Simulation summary

Q: What does RPBE on rescaled r²SCAN geometries give for the H_i defect in platinum (Pt) (Fm-3m) (another low site, H next to 3 Pt, 1.71 Å from the nearest ideal Pt site) (remark: not checked against measurements; run without spin, though r2SCAN would give the crystal moments)?
A: The relative energy (above r2SCAN's most stable site, which has H next to 4 Pt; without zero-point energy) is 0.04 eV.

Task: estimate the transition-state theory with Eckart tunneling on r²SCAN-D4//ωB97X-D3(BJ) result for the conversion of CuCl(g) and SiH3(g) into Cu(g) and SiH3Cl(g) via abstraction (remark: not checked against measurements; in ωB97M-V at 300 °C it's limited by collisions, so only an upper bound; overstated, as the saddle lies below the reactants).
Answer: log10 of the rate constant in cm³ molecule⁻¹ s⁻¹ (100 °C, high-pressure limit) -9.3, log10 of the rate constant in cm³ molecule⁻¹ s⁻¹ (200 °C, high-pressure limit) -9.3, log10 of the rate constant in cm³ molecule⁻¹ s⁻¹ (300 °C, high-pressure limit) -9.3 and log10 of the rate constant in cm³ molecule⁻¹ s⁻¹ (400 °C, high-pressure limit) -9.2

Q: What does r²SCAN+rVV10 give for 1L-SnS (SnS-type) (at +2% strain along the zigzag axis with the other axis held, uniform polarization reversal at fixed lattice, s is the path length over all atoms) (remark: not checked against measurements)?
A: The polar displacement of the metals along the armchair axis at s = 0.15 Å is 0.34 Å, the polar displacement of the metals along the armchair axis at s = 0.31 Å is 0.24 Å, the polar displacement of the metals along the armchair axis at s = 0.49 Å is 0.11 Å, the polar displacement of the metals along the armchair axis at s = 0.62 Å is 0.04 Å and the polar displacement of the metals along the armchair axis at s = 0.79 Å is 0.00 Å.

Q: What does ωB97M-V//ωB97X-D3(BJ) give for gaseous ReOCl2 (name: dichlorooxorhenium) (remark: not checked against measurements; a ground state's spin is unsure)?
A: The adiabatic ionization energy is 9.18 eV.

Task: estimate the HISS + transition-state theory with a kT/h prefactor result for a Si dangling bond (backed by two Si and one Ge, a centre of the Pb family) near the interface of SiO2 on Si0.75Ge0.25(001) pseudomorphic to Si (0.9 Å into the Si0.75Ge0.25 from interface 1, total charge 0, reaction: Si-H + HF → Si-F + H2) (remark: one path at one site in one model; the products have a lower arrangement; not checked against measurements).
Answer: log10 of the zero-point-corrected reverse rate per second (at 125 °C) -13.8 and log10 of the zero-point-corrected reverse rate per second (at 400 °C) -2.6

Task: estimate the RPBE//r²SCAN+rVV10 result for the reaction MoO2Cl2 → MoOCl* + O* + Cl* (in which further bonds part too) on clean Ru(0001) (1.01 nm² cell) (remark: r2SCAN+rVV10 missed its lab check on barriers; a higher saddle may lie on the way; the saddle may be that of another motion).
Answer: transition-state energy (relative to the separated reactants) -0.73 eV

Task: estimate the r²SCAN result for one Cl atom replacing one O atom in amorphous In-Ga-Zn oxide (In:Ga:Zn atomic ratio 1:2:1) (at an O site originally bonded to Ga at 1.84 Å, Zn at 1.88 Å, Ga at 1.88 Å) (remark: a learned potential made the glass; not checked against measurements; one site in one model; may include the glass's own relaxation; in a larger cell the conduction band may take its electrons; the ion has left its site, so it's more like an interstitial near a neutral vacancy; includes a lasting rearrangement of the glass).
Answer: transition level below conduction band (+1/-1) -1.03 eV

Q: What does PBEsol ΔSCF on r²SCAN+rVV10 geometries give for a surface Ru atom (bonded to 6 Al and 4 Ru, and to O of the adsorbate; level with the adsorbate-free surface's top heavy atom) beside reacted NO (split into N (on Al and Ru) and O (on Al and Ru)) on bare RuAl (110) substrate (coverage 1.00 per nm²) (remark: its lab check passed, but had no case like this; other products may be lower)?
A: The core-level Ru 3d5/2 binding-energy shift (relative to the substrate's own line) is 0.02 eV.

Task: estimate the r²SCAN-D4//ωB97X-D3(BJ) result for the gas-phase dissociative ionization e⁻ + GeCpCl3 → GeCl3⁺ + Cp + 2 e⁻ (remark: not checked against measurements).
Answer: thermochemical threshold energy at 0 K 10.91 eV

Task: estimate the transition-state theory on r²SCAN+rVV10 with RPBE's prefactor result for a single Cu adatom on Sb-substituted Co(0001) (Sb in 1/4 of the top layer) (remark: not checked against measurements; the added element's arrangement is assumed).
Answer: rate per path of hopping in the easiest direction (25 °C) 3.5e+06 s⁻¹, rate per path of hopping in the easiest direction (100 °C) 4.9e+07 s⁻¹, rate per path of hopping in the easiest direction (250 °C) 9.8e+08 s⁻¹ and rate per path of hopping in the easiest direction (400 °C) 5.2e+09 s⁻¹

Task: estimate the r²SCAN on r²SCAN+rVV10 geometries result for a C atom (bonded to 3 H and C; one of 4 alike) of gaseous bis(acetylacetonato)zinc (Zn(acac)2) (isolated molecule).
Answer: Bader charge of C (ground state) 0.02 e and Bader charge of C (with the core hole, counting its charge) -1.14 e

Task: estimate the r²SCAN result for an O atom (bonded to 2 In and 1 Zn; to 2 In, 1 Ga and 1 Zn without the defect; 3.92 Å from the defect) at interstitial H (charge -1; as a hydroxyl; nearest metals Ga at 2.3 Å, Zn at 2.4 Å, Zn at 2.5 Å, Zn at 2.5 Å and In at 3.1 Å) in amorphous In-Ga-Zn oxide (In:Ga:Zn = 1:1:2) (remark: not checked against measurements; a learned potential made the glass; it may ionize in a larger cell; metals trap two of the electrons, and in HSE06 such forms are almost never as stable as charge +1; without the cell's charged background, about 0.2 eV higher per unit of positive charge; with the core hole its sign may differ).
Answer: initial-state O 1s binding-energy shift (relative to its element's mean in the defect-free film) -0.33 eV and initial-state O 1s binding-energy shift (relative to the same atom without the defect) -0.30 eV